{"compound": "InBPSb", "space_group": "#160", "system": "(0001) plane strained biaxially by +3%", "method": "vdW-DF-C09", "mean electron mass [m_e]": 0.16}